Janus monolayer TaOBrI of NbOI$_2$ type with Br on top and I on the bottom, undisplaced configuration, polar-phase lattice constants by DFT (r2SCAN) (remark: not checked against measurements; it has no polar well) → energy change on going from the polar form to this one 0.01 meV per 8-atom cell
an NbOI2-type monolayer of NbOClI (Cl above, I below), in a form that is antipolar, with alternate rows of cells reversed, on the polar form's lattice by r2SCAN+rVV10 (remark: not checked against measurements) → energy change on going from the polar form to this one 0.0 meV per 8-atom cell
an NbOI2-type monolayer of NbOFCl (Cl and F on alternate bridges, with the metals paired across Cl), in a form that is antipolar, with alternate rows of cells reversed, on the polar form's lattice by DFT-PBEsol (remark: not checked against measurements) → energy change on going from the polar form to this one -7.8 meV per 8-atom cell